Simulation summary

We ran r2SCAN+rVV10 on SnWPt2S4Se4 [C2/m, no. 12] and found that its average distance from Sn to its 6 nearest neighbors is 2.627 Å and its average distance from W to its 6 nearest neighbors is 2.432 Å.